Simulation summary

1. monoclinic hafnium oxide, substitutional W impurity at the Hf site paired with a substitutional Ca impurity at the Hf site, charge -1, spin 1/2, about C1 symmetry, nucleus: W with 7 O at 1.90 to 2.22 Å, part of the defect and with the most spin: r2SCAN on HSE06 geometries (remark: transition-metal guests' couplings missed their lab check; the orbital term is left out, and may be large; the isotropic part lacks core polarization; in a test radical the isotropic part was over 25% off the all-electron value) dipolar hyperfine constant T(¹⁸³W) (A∥ = A_iso + 2T) 32.2 MHz
2. InMe3 adsorbed on bare tetragonal W2N(001), of the β-Mo2N type, coverage 0.68 per nm², reacted: split into InCH3 (on W) and 2 × CH3 (on W), 2 In-C bonds opened: vdW-DF2 (remark: the same calculation in r2SCAN+rVV10 missed its lab check; the clean slab has a lower form in this method; the surface is metastable, as it has a lower form) ΔE_ads, reactive, from the gas phase (exothermic < 0) -3.18 eV
3. clean GaP(001)-2×4 with mixed dimers, reaction PH2C(CH3)3(g) → PHC(CH3)3* + H* (dissociative adsorption; PHC(CH3)3 goes to the Ga atom and H to the P atom) at the two atoms of one dimer (bare Ga and bare P), slab area 2.36 nm² per cell: transition-state theory on r2SCAN+rVV10 (remark: this method missed its lab check on barriers) common logarithm of the rate coefficient in s⁻¹ for reaction from the adsorbed state at T = 400 °C 5.6, common logarithm of the rate coefficient in s⁻¹ for reaction from the adsorbed state at T = 550 °C 6.9, common logarithm of the rate coefficient in s⁻¹ for reaction from the adsorbed state at T = 700 °C 7.9
4. reaction Si2H6* + Cl* → SiH3SiH2* + HCl* on Ni-terminated δ-Ni2Si(100) (axes b < a < c) precovered with 5.7 Cl per nm², cell cross-section 1.05 nm^2: optB88-vdW//rev-vdW-DF2 (remark: the same calculation in rev-vdW-DF2 missed its lab check on clean surfaces' barriers; an adsorbed state may be short-lived; the layer rearranges into a higher form than its reference, and a lower one may exist; an adsorbate has partly split) E_a of the reverse step, with the products adsorbed apart as the reference 1.38 eV
5. P-4m2 GaAlAs2 with 6.8×10²⁰ S atoms/cm³ occupying 3.12% of the As positions, chemically ordered alloy, periodic neutral impurities, r2SCAN lattice of the undoped host, spin-orbit coupling neglected: r2SCAN meta-GGA (remark: not checked against measurements) shift of the lowest split CBM level upon doping -0.204 eV, unfolded spectral weight of the lowest component of the split conduction band minimum 31 %, doping-induced shift of the second-lowest level of the split conduction band edge -0.043 eV, spectral weight carried by the second-lowest level arising from the conduction-band-edge splitting 49 %, 3rd-lowest CBM sublevel shift (doped minus undoped) 0.039 eV, spectral weight of level 3 (third-lowest in energy) of the split conduction band edge 17 %
6. Ga-Zn-O in the amorphous phase (Ga:Zn at. ratio 2:1), O atom (bonded to 2 Ga and 1 Zn; 2.51 Å from the defect) at an O vacancy holding one H (charge -1; as H on metal; the missing O was bonded to 3 Ga; nearest metals Ga at 1.6 Å, Ga at 1.7 Å, Ga at 2.2 Å, Zn at 3.3 Å and Ga at 3.5 Å): r2SCAN meta-GGA (remark: not checked against measurements; a learned potential made the glass; metals trap two of the electrons; without the cell's charged background, about 0.2 eV higher per unit of positive charge; with the core hole its sign may differ) initial-state ΔBE(O 1s) vs. the O mean in the defect-free film -0.01 eV, initial-state contribution to the O 1s binding energy shift, referenced to the same atom with no defect present -0.12 eV
7. clean Rh(111), surface Rh atom (bonded to 9 Rh, and to Cl of the adsorbate; level with the adsorbate-free surface's top heavy atom; one of 4 alike) beside the adsorbed product of the step TaCl5 → TaCl4* + Cl*, surface concentration Γ = 1.01 nm⁻²: r2SCAN on r2SCAN+rVV10 geometries (remark: the product may have lower forms) net Bader charge of the rhodium atom in the ground state 0.08 e, q_Bader(Rh) with the core hole (hole charge included) -0.05 e, initial-state Rh 3d5/2 CLS range over like atoms (max − min) 0.12 eV
8. gas-phase proton-transfer ligand exchange between WOF4 and (CH3)3CNH2 forming WO((CH3)3CNH)F3 + HF: ωB97X-D3(BJ) W–F bond distance (reacting bond, first reactant) 1.85 Å, MBO(W–F) for the reacting bond in the first reactant 1.02, q_Hirshfeld(W) in the first reactant 1.01 e, H–N interatomic distance for the bond undergoing reaction in the second reactant 1.02 Å, BO_Mayer(H–N) of the reacting bond in reactant 2 0.99